TaNbAl6 (Cmmm) by GGA-PBEsol → longest distance from Al to its first shell of neighbours 2.866 Å
Al2TaNbO8 (Cm), -1% biaxial strain in the (001) plane by GGA-PBE → longest distance from Al to its first shell of neighbours 1.946 Å, strain normal to the (001) plane 1.284 %
Ga5AlAs6 (Cm), +1.5% biaxial strain in the (001) plane by GGA-PBE → longest distance from Al to its first shell of neighbours 2.509 Å, strain normal to the (001) plane -0.683 %
AlBN2 (Cm), +0.5% biaxial strain in the (001) plane by GGA-PBE → longest distance from Al to its first shell of neighbours 2.154 Å, strain normal to the (001) plane -0.146 %
In2AlAsSb2 (Imm2) by r²SCAN → longest distance from Al to its first shell of neighbours 2.666 Å
ScAlO3 (C2/c), at 4 GPa by r²SCAN → longest distance from Al to its first shell of neighbours 1.877 Å, change in volume -1.822 %
Al2Zr2O7 (C2/m), at 12 GPa by r²SCAN → longest distance from Al to its first shell of neighbours 1.805 Å, change in volume -9.341 %
AlB3N4 (Imm2), at 1 GPa by PBE+D3(BJ) → longest distance from Al to its first shell of neighbours 1.694 Å, change in volume -3.131 %
θ-alumina (C2/m), +1% uniaxial strain along [010] by GGA-PBE → longest distance from Al to its first shell of neighbours 2.035 Å, mean transverse strain -0.225 %
AlB7N8 (Fmm2) by r2SCAN+D3(BJ) → longest distance from Al to its first shell of neighbours 1.651 Å
Pb2AlNbO6 (Pmm2), -0.75% biaxial strain in the (001) plane by DFT-LDA → longest distance from Al to its first shell of neighbours 2.030 Å, strain normal to the (001) plane 0.684 %
In3Al2P3As2 (Cm), +1.5% biaxial strain in the (001) plane by GGA-PBEsol → longest distance from Al to its first shell of neighbours 2.474 Å, strain normal to the (001) plane -1.340 %
Ga2AlAs3 (Imm2), -0.8% biaxial strain in the (001) plane by GGA-PBEsol → longest distance from Al to its first shell of neighbours 2.454 Å, strain normal to the (001) plane 0.755 %
GaAlAsBi (I2_12_12_1), -2% biaxial strain in the (001) plane by r²SCAN → longest distance from Al to its first shell of neighbours 2.707 Å, strain normal to the (001) plane 1.876 %
AlScTa2O8 (P2), at 12 GPa by GGA-PBEsol → longest distance from Al to its first shell of neighbours 1.947 Å, change in volume -5.357 %
GaAlSe3 (C2/m), +1% biaxial strain in the (001) plane by GGA-PBE → longest distance from Al to its first shell of neighbours 2.672 Å, strain normal to the (001) plane -0.499 %
InGaAlN3 (Cm), +2.4% uniaxial strain along [100] by GGA-PBE → longest distance from Al to its first shell of neighbours 1.950 Å, mean transverse strain -0.648 %
aluminum tantalate (Cmmm) by GGA-PBE → longest distance from Al to its first shell of neighbours 1.973 Å
ScAlN2 (Cm), -0.5% biaxial strain in the (010) plane by r²SCAN → longest distance from Al to its first shell of neighbours 1.957 Å
Al6PAs5 (Pm), -4.5% biaxial strain in the (001) plane by r²SCAN → longest distance from Al to its first shell of neighbours 2.446 Å, strain normal to the (001) plane 2.358 %
IrNi2Cu2Al5 (Cm), +2% biaxial strain in the (001) plane by GGA-PBE → longest distance from Al to its first shell of neighbours 3.175 Å, strain normal to the (001) plane -1.281 %
MnFeAlSb (P2_1), -1.5% uniaxial strain along [001] by GGA-PBE → longest distance from Al to its first shell of neighbours 3.152 Å, mean transverse strain 0.383 %
Ga4AlP5 (Imm2) by GGA-PBE → longest distance from Al to its first shell of neighbours 2.380 Å
Cd3AlGaSnO8 (Cm), +2% biaxial strain in the (010) plane by GGA-PBE → longest distance from Al to its first shell of neighbours 1.939 Å, strain normal to the (010) plane -1.962 %